formula	system	theory	remark	result
amorphous InGaZnO4 (cooled at 270 K/ps)	In atom (with a share of the trapped electrons; neighbours O at 2.08, 2.10 and 2.23 Å; nearest metal Zn at 2.66 Å; 1.57 Å from the defect) at an O vacancy holding one H (charge -1; as H on metal; the missing O was bonded to 1 In and 3 Zn; nearest metals In at 1.6 Å, In at 1.8 Å, Zn at 2.0 Å, Zn at 3.6 Å and In at 3.9 Å)	r2SCAN	not checked against measurements; a learned potential made the glass; metals trap two of the electrons, and in HSE06 such forms are almost never as stable as charge +1; includes a lasting rearrangement of the glass; without the cell's charged background, about 0.2 eV higher per unit of positive charge; with the core hole its sign may differ	initial-state In 1s core-level shift (CLS) from the mean In binding energy in the defect-free film 0.93 eV; initial-state chemical shift of the In 1s XPS binding energy from the same atom's defect-free value 0.83 eV
dried a-SiO$_2$ with strained, exposed Si atoms and 1.4 free OH groups per nm²	surface O atom (bonded to Si, and to B of the adsorbate; 0.9 Å below the adsorbate-free surface's top heavy atom) beside reacted BCl3 (split into BCl2 (on O) and Cl (on Si)), coverage 0.69 per nm²	r²SCAN ΔSCF on r²SCAN+rVV10 geometries	its lab check passed, but had no case like this; one small patch, and a learned potential made the glass; the surface is metastable, as it has a lower form; other products may be lower	O 1s BE (vs. E$_{vac}$ of the adsorbate-free surface, one-point calibration to experiment) 538.67 eV; O 1s chemical shift referenced to the substrate's own O 1s line 0.51 eV; O 1s BE shift from the substrate line (initial-state part only) 0.54 eV; final-state contribution to the O 1s core-level shift relative to the substrate peak -0.03 eV